First-principles data

compound  symmetry  method  remark  result
TaNb3As2Sb2  Cm  r²SCAN+rVV10  doubtful: it includes the strain energy of another functional's geometry  ΔE_f -0.47 eV atom⁻¹
GeO2  Fm-3m  TPSS  doubtful: it includes the strain energy of another functional's geometry  energy per atom referenced to the Pccn structure 403.0 meV/atom